Relaxed structures from a DFT study of a regular Si-O bond near the interface of HfO2 on Si(001)

They can include metastable forms and reference structures, such as a clean host or a free molecule. Learned potentials proposed many of the starting structures, and made any amorphous part.

A reaction's end (H6Hf39O91Si104), relaxed in HSE06:
240
Lattice="10.8885 0 0 0 10.8885 0 -0.3885 -0.5417 31.6355" pbc="T T T"
O 1.322 9.357 0.179
O 1.184 4.146 0.304
Si 7.632 8.389 0.401
Si 0.156 10.489 0.412
Si 5.358 10.713 0.44
Si 2.394 3.072 0.572
Si 5.829 4.973 0.739
Si 10.863 5.19 0.666
Si 2.382 8.229 0.707
Si 7.439 3.183 0.767
Si 1.223 1.317 1.697
Si 9.319 9.487 1.701
Si 6.527 1.338 1.857
Si 9.298 4.034 1.94
Si 3.969 4.112 1.938
Si 6.687 6.801 1.905
Si 3.919 9.511 1.888
Si 1.13 6.752 1.978
Si 8.007 -0.014 3.115
Si 2.543 0.023 3.183
Si 10.717 2.609 3.153
Si 5.272 8.131 3.229
Si 10.617 8.159 3.203
Si 5.209 2.663 3.287
Si 2.579 5.45 3.275
Si 8.043 5.48 3.299
Si 9.344 1.311 4.541
Si 1.183 4.023 4.528
Si 1.146 9.529 4.516
Si 6.656 9.523 4.523
Si 3.864 1.324 4.63
Si 6.619 4.07 4.568
Si 3.902 6.814 4.62
Si 9.372 6.814 4.655
Si 5.282 -0.035 5.911
Si 10.688 -0.03 5.915
Si 2.514 2.704 5.947
Si 7.993 2.697 5.897
Si 5.259 5.423 5.941
Si 10.749 5.408 5.92
Si 2.507 8.176 5.909
Si 7.974 8.179 5.938
Si 1.149 1.339 7.275
Si 6.629 1.34 7.273
Si 3.89 4.065 7.298
Si 9.356 4.06 7.252
Si 1.194 6.784 7.291
Si 6.62 6.804 7.274
Si 3.898 9.507 7.257
Si 9.336 9.517 7.301
Si 2.536 -0.018 8.595
Si 5.263 2.696 8.635
Si 10.697 2.711 8.626
Si 8 5.437 8.591
Si 5.241 8.143 8.623
Si 10.697 8.142 8.634
Si 7.976 -0.011 8.658
Si 2.546 5.431 8.666
Si 6.643 4.094 9.948
Si 3.873 1.328 9.973
Si 9.346 1.369 9.994
Si 1.164 4.056 10.004
Si 3.922 6.787 10.016
Si 9.343 6.769 9.987
Si 1.19 9.515 9.96
Si 6.584 9.502 9.992
Si 5.209 -0.025 11.346
Si 10.74 0.009 11.311
Si 2.526 2.68 11.348
Si 8.003 2.773 11.32
Si 7.937 8.102 11.317
Si 2.537 8.16 11.326
Si 5.291 5.403 11.351
Si 10.706 5.425 11.366
Si 6.568 1.439 12.586
Si 9.335 9.507 12.552
Si 3.917 4.022 12.679
Si 1.226 6.774 12.688
Si 3.844 9.503 12.736
Si 1.174 1.349 12.757
Si 9.348 4.093 12.762
Si 6.626 6.741 12.756
Si 7.972 0.062 13.772
Si 10.678 8.161 13.911
Si 2.621 5.394 14.042
Si 5.193 8.089 14.044
Si 2.51 -0.015 14.149
Si 5.255 2.697 14.09
Si -0.144 2.763 14.126
Si 7.995 5.407 14.185
Si 6.612 9.612 15.065
Si 9.225 1.364 15.248
Si 9.466 6.82 15.398
Si 1.076 9.449 15.383
Si 3.94 1.307 15.517
Si 1.286 4.104 15.506
Si 3.937 6.705 15.517
Si 6.582 4.034 15.55
Si 8.056 8.413 16.351
Si 10.265 -0.243 16.523
Si 2.041 7.638 16.52
Si 5.523 -0.013 16.71
Si 7.651 2.3 16.73
Si 0.358 5.921 16.693
Si 2.901 2.96 16.851
Si 5.127 5.207 17.031
O 8.971 9.673 17.085
O 6.599 1.124 17.258
O 6.958 7.691 17.268
O 4.011 4.033 17.49
H 8.341 2.835 17.929
H 2.453 8.023 17.885
O 5.003 9.9 17.945
O 10.6 0.413 17.998
O 2.368 2.297 18.248
O 0.011 5.601 18.254
O 0.044 8.612 18.303
O 5.717 5.762 18.457
H -0.015 7.737 18.707
H 0.848 9.053 18.672
Hf 5.966 7.973 18.977
Hf 9.305 10.093 19.295
Hf 1.017 1.373 19.428
O 7.759 8.89 19.407
O 1.687 10.218 19.512
O 3.906 7.885 19.575
O 10.622 2.834 19.737
Hf 3.712 9.991 19.721
O 8.141 0.783 19.874
O 4.364 1.044 19.945
O 8.594 6.111 19.902
O 5.989 2.987 20.034
Hf 10.145 4.84 19.955
Hf 3.957 3.146 20.238
Hf 6.836 4.909 20.429
O 2.492 4.552 20.498
O 8.536 3.733 20.611
O 10.011 8.759 20.636
O 5.52 9.7 20.611
O 6.461 7.053 20.667
O 10.558 0.36 20.759
Hf 6.293 0.838 20.765
O 2.117 1.968 21.042
O 4.828 5.027 21.053
Hf 3.371 6.618 21.154
Hf 8.264 7.795 21.207
Hf 9.239 1.969 21.332
O 0.328 5.285 21.549
O 1.538 7.656 21.599
Hf 0.869 9.601 21.587
O 2.964 10.091 21.634
O 7.58 9.89 21.952
O 7.362 1.893 22.157
O 4.066 2.873 22.257
Hf 1.662 3.823 22.279
O 4.443 7.677 22.334
O -0.216 2.807 22.529
O 6.937 4.976 22.47
O 9.168 6.431 22.481
O 5.263 0.47 22.644
Hf 3.203 0.888 22.759
Hf 5.681 9.15 22.812
O 3.064 5.428 22.945
Hf 0.19 6.791 23.043
O 10.36 8.817 23.14
Hf 5.056 4.524 23.225
O 1.165 -0.15 23.261
O 7.394 7.954 23.256
O 9.257 0.74 23.414
O 2.047 2.3 23.676
Hf 8.642 9.741 23.751
Hf 7.857 5.999 24.048
Hf 0.222 1.51 24.097
Hf 6.809 1.483 24.078
O 0.886 5.053 24.07
O 6.088 3.259 24.343
O 1.713 7.714 24.381
O 3.336 -0.254 24.5
O 5.756 5.986 24.527
O 6.658 10.36 24.48
O 4.974 8.585 24.784
O 9.963 6.64 24.883
Hf 2.652 5.966 24.968
O 3.722 4.22 25.107
O 8.574 4.418 25.236
Hf 1.671 9.577 25.276
O 5.131 1.374 25.588
O 0.274 2.868 25.56
O 8.837 9.605 25.74
O 0.739 0.409 25.791
O 8.001 1.504 25.773
Hf 10.54 4.808 25.797
O 7.671 7.043 25.855
Hf 4.814 10.293 25.901
Hf 5.693 7.253 26.118
Hf 4.368 2.978 26.467
O 3.688 6.81 26.514
O 1.443 5.647 26.567
Hf 9.431 7.771 26.59
O 0.354 8.728 26.73
O 3.069 9.495 26.783
Hf 7.814 3.271 26.853
O 5.951 4.15 26.917
O 6.23 9.181 27.075
Hf 8.029 -0.146 27.336
Hf 0.489 1.819 27.375
O 2.509 2.688 27.382
O 9.791 3.38 27.369
O 9.919 5.991 27.534
O 4.518 0.322 27.941
O 9.84 0.489 27.879
O 7.122 1.685 28.04
Hf 2.362 6.649 28.139
O 6.13 6.715 28.132
O 8.929 8.897 28.237
O 1.451 0.214 28.559
O 7.843 4.312 28.749
O 3.69 5.259 28.7
Hf -0.054 9.72 28.712
O 4.747 2.931 28.796
Hf 3.135 9.924 28.794
Hf 5.872 4.867 28.898
Hf 10.094 4.618 29.038
O 1.656 8.456 28.992
O 0.532 2.97 29.108
O 6.947 -0.463 29.203
Hf 2.499 3.613 29.197
O 1.219 5.356 29.203
Hf 6.356 8.467 29.194
Hf 5.66 1.149 29.293
O 4.376 8.432 29.251
O 7.483 7.366 30.514
O 10.224 10.257 30.532
O 4.446 -0.033 30.654
O 2.765 2.424 30.778
O 5.384 4.847 30.815
H 7.262 2.305 30.922
O 9.778 5.115 30.928
H 2.647 7.011 31.189
O 6.081 9.02 31.605

A reaction's end (H6Hf39O91Si104), relaxed in HSE06:
240
Lattice="10.8885 0 0 0 10.8885 0 -0.3885 -0.5417 31.6355" pbc="T T T"
O 1.32 9.315 0.179
O 1.197 4.116 0.285
Si 7.626 8.359 0.377
Si 0.165 10.456 0.416
Si 5.353 10.69 0.44
Si 2.415 3.048 0.538
Si 5.829 4.943 0.74
Si -0.007 5.159 0.668
Si 2.386 8.192 0.705
Si 7.441 3.151 0.757
Si 1.249 1.284 1.681
Si 9.323 9.442 1.69
Si 6.541 1.299 1.853
Si 9.313 3.99 1.926
Si 3.979 4.064 1.936
Si 6.702 6.765 1.896
Si 3.929 9.468 1.887
Si 1.149 6.709 1.987
Si 10.735 2.563 3.143
Si 8.017 10.824 3.114
Si 2.556 -0.019 3.181
Si 5.285 8.085 3.228
Si 10.624 8.112 3.202
Si 5.22 2.614 3.287
Si 2.595 5.398 3.281
Si 8.058 5.434 3.289
Si 9.368 1.256 4.536
Si 1.2 3.966 4.532
Si 1.163 9.478 4.514
Si 6.671 9.466 4.528
Si 3.883 1.268 4.634
Si 6.64 4.017 4.563
Si 3.925 6.758 4.623
Si 9.389 6.756 4.655
Si 5.299 -0.095 5.918
Si 10.709 -0.088 5.919
Si 8.015 2.638 5.893
Si 10.766 5.345 5.923
Si 5.283 5.361 5.943
Si 2.526 8.118 5.91
Si 7.988 8.111 5.942
Si 2.533 2.643 5.955
Si 1.176 1.272 7.289
Si 6.658 1.275 7.275
Si 3.918 4 7.303
Si 9.382 3.987 7.259
Si 1.216 6.717 7.293
Si 6.645 6.726 7.29
Si 3.921 9.44 7.267
Si 9.359 9.447 7.299
Si 2.561 -0.091 8.614
Si 5.293 2.627 8.641
Si 10.722 2.638 8.645
Si 8.03 5.353 8.609
Si 5.261 8.066 8.634
Si 10.714 8.066 8.638
Si 8.005 -0.083 8.658
Si 2.57 5.36 8.668
Si 3.913 1.252 9.983
Si 9.375 1.282 10.01
Si 1.196 3.988 10.017
Si 6.681 3.999 9.97
Si 3.935 6.712 10.029
Si 9.38 6.683 10.005
Si 1.206 9.432 9.97
Si 6.627 9.418 9.989
Si -0.126 -0.086 11.335
Si 5.25 -0.123 11.34
Si 5.331 5.337 11.343
Si 7.966 8.011 11.329
Si 2.539 8.077 11.348
Si 2.563 2.605 11.354
Si 8.043 2.67 11.353
Si 10.738 5.339 11.397
Si 6.629 1.286 12.609
Si 9.374 9.391 12.589
Si 3.967 3.953 12.668
Si 1.249 6.691 12.748
Si 3.87 9.42 12.728
Si 1.217 1.259 12.759
Si 9.358 4.034 12.79
Si 6.634 6.681 12.772
Si 8.006 -0.109 13.847
Si 5.296 2.581 14.044
Si 10.701 8.086 14.014
Si 2.577 -0.095 14.144
Si -0.103 2.676 14.101
Si 2.709 5.331 14.064
Si 5.196 8.031 14.077
Si 7.966 5.392 14.255
Si 9.32 1.229 15.237
Si 6.66 9.472 15.205
Si 1.216 9.354 15.43
Si 4.009 1.227 15.511
Si 6.638 3.874 15.478
Si 1.407 3.956 15.461
Si 9.641 6.548 15.454
Si 4.045 6.576 15.607
Si 7.123 7.361 16.073
Si 10.496 -0.243 16.561
Si 2.131 7.523 16.608
Si 5.581 -0.032 16.738
Si 7.754 2.211 16.679
Si 0.551 5.729 16.688
O 8.733 7.286 16.695
Si 2.973 2.857 16.857
Si 5.272 4.977 17.041
H 9.136 8.651 17.028
O 6.71 1.057 17.286
O 9.413 9.59 17.305
O 6.218 7.622 17.406
O 4.075 3.893 17.578
H 8.431 2.808 17.859
O 10.653 0.587 17.999
H 2.308 7.954 18.013
O 4.954 10.07 18.06
O 0.121 5.376 18.218
O 2.389 2.283 18.285
O 6.047 5.242 18.448
H 8.757 6.677 18.691
Hf 5.915 8.295 19.177
Hf 9.255 10.378 19.287
O 7.751 9.085 19.366
Hf 0.999 1.464 19.464
O 8.777 6.327 19.594
O 1.632 10.358 19.575
O 3.877 8.019 19.653
Hf 3.619 10.129 19.749
O 10.579 2.906 19.803
O 8.08 1.005 19.929
Hf 10.252 4.881 19.958
O 4.284 1.149 20.062
O 5.944 3.015 20.181
Hf 3.897 3.246 20.18
O 10.097 8.882 20.314
Hf 6.775 4.969 20.37
O 2.446 4.632 20.488
O 8.547 3.953 20.641
O 6.634 7.114 20.631
O 5.472 9.842 20.683
O 10.479 0.488 20.798
Hf 6.242 1.014 20.834
O 4.788 5.147 20.991
O 2.067 2.057 21.089
Hf 3.313 6.702 21.161
Hf 8.388 8.036 21.212
Hf 9.209 2.126 21.396
Hf 0.824 9.663 21.509
O 0.37 5.339 21.584
O 1.492 7.731 21.592
O 2.918 10.153 21.678
O 7.624 9.953 21.9
O 7.342 2.031 22.247
O 3.958 3.027 22.253
Hf 1.699 3.876 22.336
O 9.105 6.435 22.305
O 4.483 7.723 22.312
O 6.864 4.995 22.502
O -0.216 2.903 22.58
O 5.244 0.599 22.695
Hf 3.199 0.967 22.749
O 10.131 8.796 22.836
Hf 5.679 9.207 22.824
O 3.034 5.551 22.942
Hf 0.132 6.832 22.999
Hf 5 4.63 23.222
O 7.398 8.037 23.243
O 1.036 -0.194 23.306
O 9.237 0.833 23.42
O 2.035 2.311 23.717
Hf 8.611 9.849 23.759
Hf 7.819 6.072 23.991
Hf 0.198 1.552 24.113
Hf 6.757 1.573 24.147
O 0.865 5.122 24.079
O 1.604 7.815 24.34
O 5.861 3.292 24.425
O 6.685 10.431 24.427
O 3.308 -0.178 24.498
O 5.744 6.06 24.53
O 9.899 6.707 24.804
O 4.968 8.666 24.778
Hf 2.594 6.093 24.974
O 3.637 4.354 25.097
O 8.531 4.483 25.232
Hf 1.647 9.661 25.273
O 0.244 2.934 25.559
O 5.146 1.381 25.672
O 8.854 9.688 25.73
O 0.727 0.482 25.814
O 7.976 1.586 25.795
Hf 10.507 4.874 25.779
O 7.657 7.124 25.823
Hf 4.748 10.335 25.95
Hf 5.692 7.319 26.122
Hf 4.398 3.092 26.38
O 3.663 6.917 26.497
O 1.403 5.764 26.567
Hf 9.408 7.834 26.578
O 0.331 8.788 26.718
O 3.028 9.576 26.805
Hf 7.823 3.349 26.906
O 5.963 4.237 26.917
O 6.213 9.243 27.068
O 2.53 2.759 27.346
Hf 8.017 -0.081 27.357
Hf 0.498 1.893 27.38
O 9.802 3.463 27.381
O 9.891 6.059 27.513
O 9.827 0.565 27.886
O 4.505 0.34 27.993
O 7.124 1.744 28.073
O 6.126 6.775 28.12
Hf 2.381 6.737 28.151
O 8.91 8.96 28.217
O 1.438 0.279 28.568
O 3.708 5.324 28.675
Hf -0.064 9.78 28.697
O 4.755 2.985 28.771
O 7.838 4.374 28.767
Hf 5.869 4.927 28.912
Hf 3.116 9.989 28.854
Hf 10.141 4.698 29.04
O 1.629 8.52 28.998
O 0.563 3.043 29.099
O 6.931 -0.418 29.208
Hf 2.542 3.662 29.169
O 1.238 5.426 29.194
O 4.326 8.432 29.207
Hf 6.319 8.513 29.206
Hf 5.65 1.207 29.313
O 7.454 7.354 30.476
O 10.233 10.244 30.535
O 4.423 -0.049 30.657
O 2.788 2.437 30.736
O 5.355 4.839 30.819
H 7.25 2.273 30.907
O 9.804 5.124 30.936
H 2.645 6.982 31.178
O 6.068 8.996 31.566
